DFT (r2SCAN) gives an In atom (with a share of the trapped electrons; neighbours O at 2.05, 2.09, 2.15 and 2.23 Å; nearest metal In at 2.91 Å; 2.16 Å from the defect) at an O vacancy with one H 2.6 Å away (charge -1; as H on metal; the missing O was bonded to 3 In and 1 Ga; the metals nearest to the vacant site are In at 1.7 Å, Ga at 2.2 Å, In at 2.2 Å, Ga at 2.5 Å and Ga at 3.5 Å) in amorphous In-Ga oxide (In:Ga = 2:1) (remark: such values missed their lab check, which had only other elements; a learned potential made the glass; metals trap two of the electrons, and in HSE06 such forms are almost never as stable as charge +1; the sign means little, as η is near 1) a quadrupole coupling constant C_Q of ¹¹⁵In of 139 MHz and an asymmetry parameter η of the electric field gradient tensor of 0.87.

r2SCAN with semicore states gives an In atom (bonded to 6 O at 2.10 to 2.41 Å) in a-In–Ga–Zn–O with cation ratio In:Ga:Zn = 1:2:1 (quenched structure 5, no defects) (remark: such values missed their lab check, which had only other elements; a learned potential made the glass) a quadrupole coupling constant C_Q of ¹¹⁵In of -251 MHz.